Calculated properties

Formula, Case, Method, Remark, Arrhenius activation energy of the reaction from the adsorbed state at 250 °C [eV], "log10 of the surface reaction rate constant relative to the adsorbed state, k in s⁻¹, T = 250 °C", log10(k_−1/s⁻¹) for the reverse step at 250 °C, log10 γ (γ = reaction probability per collision) at 250 °C
a-SiO2 slab with 4.1 surface OH per nm², "reaction C2H5O* + H2O → EtOH + OH* at a full inhibitor layer of ethanol (bound by EtOH + OH* → C2H5O* + H2O; 3.4 per nm²), at a gas pressure of 10 Pa, in a 1.45 nm² simulation cell", transition-state theory on ωB97M-V//r2SCAN+rVV10, r2SCAN+rVV10 missed its lab check on layers' densities and losses; a lower path may exist; one patch of a glass that a learned potential made; the slab has a lower form, 1.53, -1.9, -1.7, -14.2